DFT results

clean (110) facet of W, tetrakis(dimethylamido)zirconium adsorbed on a full inhibitor layer of acetic acid (bound by AcOH → C2H3O2* + ½ H2; 7.4 per nm²), A = 1.48 nm² per cell; optB88-vdW//r2SCAN+rVV10 (remark: not checked against measurements); non-dissociative adsorption energy (negative if bound) -0.78 eV